Within r2SCAN meta-GGA, B2 TaRu is found to have a formation energy of -0.31 eV/atom.

Be1 Cu2 Ge1 S4 (No. 40) was studied in B3PW91, where its calculated band gap equals 1.99 eV.

krypton (No. 225) (at 2 GPa) was studied in r2SCAN+D3(BJ) (remark: doubtful), where its hole mass (harmonic mean over directions) equals 1.341 m_e.

Within r2SCAN meta-GGA, Al3 As4 In4 P3 (No. 160) (at 1.5 GPa) is found to have a calculated band gap of 1.03 eV.